The reaction [C2H3O2]* + MoCl5 → Cl* + [C2H3O2]MoCl4* at a full inhibitor layer of acetic acid (bound by AcOH + OH* → C2H3O2* + H2O; 4.1 per nm²), less one molecule per cell, on OH-terminated a-MoO₃ (4.1 OH/nm²) as a model for molybdenum native oxide (1.46 nm² cell) was studied in optB88-vdW//r2SCAN+rVV10 (remark: not checked against measurements; an unconfirmed saddle; one patch of a glass that a learned potential made; the reference layer relaxed to a lower form), where its activation energy Ea referenced to the adsorbed state equals 1.34 eV.
The reaction [C2H4S2]H* + Hf(NMe2)4 → [C2H4S2]Hf(NMe2)3* + HNMe2 (Hf(NMe2)4 = tetrakis(dimethylamido)hafnium) at a full inhibitor layer of 1,2-ethanedithiol (bound by ethanedithiol + NH2* → C2H5S2* + NH3; 3.4 per nm²) on amorphous Si3N4 with 4.3 NH2 and 4.3 NH per nm² (1.16 nm² cell, gas at 10 Pa) was studied in transition-state theory on HSE06-D3(BJ)//r2SCAN+rVV10 (remark: not checked against measurements; its edge-sharing tetrahedra may be unusually reactive; one patch of a glass that a learned potential made; the reference layer relaxed to a lower form; the slab has a lower form; the top may be a constrained point on the way into the layer; with estimated vibrations), where its Arrhenius activation energy for reaction from the adsorbed state (250 °C) equals 0.25 eV, its log10 of the first-order rate constant for reaction of the adsorbed species, in s⁻¹, at 250 °C equals 10.7, its log10 of the backward rate constant (s⁻¹) at 250 °C equals 4.7 and its log10 of the probability of reaction per gas-surface collision at 250 °C equals -1.4.